Calculated properties

a-InGaZnO₄ terminated by OH at an areal density of 6.9 nm⁻², gain peak (mostly the O-H stretch of hydrogen-bonded OH bonded to Ga and In) in the infrared difference spectrum (after less before, reacting groups only, field normal to the surface, 20 cm-1 line width) of the step O-MoO2Cl* + H2O → O-MoO2(OH)* + HCl (earlier: MoO2Cl2 binds at O-H and loses Cl as HCl), computational cell 1.2 nm² in area | r2SCAN+rVV10 (remark: not checked against measurements; one small patch, and a learned potential made the glass; the product may have lower forms) | per-cell gain in infrared absorption intensity, given as that of one equally tall line 35 km/mol
β-Si₃N₄(0001) with NH₂ and NH coverages of 6.0 and 6.0 nm⁻², gain peak (mostly the antisymmetric C-H stretch of CH3 bonded to N) in the infrared difference spectrum (after less before, reacting groups only, field normal to the surface, 20 cm-1 line width) of the step N-H* + Mo(NtBu)2(NMe2)2 → N-Mo(NtBu)2(NMe2)* + HNMe2, computational cell 1.5 nm² in area | r2SCAN+rVV10 (remark: not checked against measurements; the product may have lower forms) | per-cell gain in infrared absorption intensity, given as that of one equally tall line 11 km/mol
α-quartz SiO2(10-10) with 7.6 vicinal silanols per nm², gain peak (mostly the umbrella of CH3 bonded to Si) in the infrared difference spectrum (after less before, reacting groups only, field normal to the surface, 20 cm-1 line width) of the step O-H* + SiMe3(NMe2) → O-SiMe3* + HNMe2, 1.3 nm² cell | r2SCAN+rVV10 (remark: not checked against measurements; the product may have lower forms) | per-cell gain in infrared absorption intensity, given as that of one equally tall line 16 km/mol